crystal & space group & functional & result \\
\hline
Cu2AgZn2Al2 & C2/m & r²SCAN & 3p orbital population per Al atom (occupied states) 2.9; centre of gravity of the occupied Al 3p states with respect to the Fermi energy -4.31 eV \\
PbCo(SeO$_{3}$)$_{2}$ & Pna2$_{1}$ & r²SCAN+U & hole effective mass along [010] 2.5 m0; m$_{h}$* along c 6.0 m0; hole mass along the a-axis 8.2 m0 \\
Ba$_{3}$Zn & Cmcm & r²SCAN+rVV10 & volume per atom 48.1 Å^3/atom \\
LaRhTeO6 & P-31c & HSE & calculated minimum direct band gap 4.14 eV; bandgap calculated with spin–orbit coupling (SOC) 4.07 eV; calculated minimum vertical band gap in the presence of SOC 4.10 eV \\
Sc$_{2}$Mg$_{3}$Ga$_{3}$ & Pm & r²SCAN & optical dielectric constant (real part, 633 nm) -0.87; imaginary part of the dielectric function at 633 nm 24 \\
AgCu$_{2}$SiF$_{8}$ & P$\bar{1}$ & r²SCAN & volume magnetization μ$_{0M}$ 0.079 T \\
K$_{2}$CuRhCl$_{6}$ & Fm$\bar{3}$m & r²SCAN & m$_{e}$* (DOS) 1.1 m0; effective density of states at the conduction band edge at room temperature 2.7e+19 per cm³; gap to the next-higher conduction band 1.85 eV; hole effective mass m$_{h}$* 0.65 m0; hole DOS mass m$_{dh}$ 6.7 m0; valence-band effective DOS at room temperature 4.4e+20 per cm³ \\
AgRuSbO$_{6}$ & C2/c & r²SCAN & volume magnetization μ$_{0M}$ 0.21 T; degree of spin polarisation at the Fermi energy 53 % \\